Calculated properties

Calculations on BaGd2Se3 [P-3m1] with HSE06 (remark: not the ground state) yield a computed electronic band gap of 0.00 eV. With MACE-MPA-0 (machine-learned potential), we obtain for Cd5Hg2Te7 [R3m] a bulk modulus K of 34 GPa.